Eu3 In1 O1 (Pm-3m, No. 221) was studied in a learned potential, Reuss's bound at 300 K, on a structure that the potential relaxed and DFT didn't, where its Reuss-averaged bulk modulus BR at 300 K (ML potential) equals 41.9 GPa.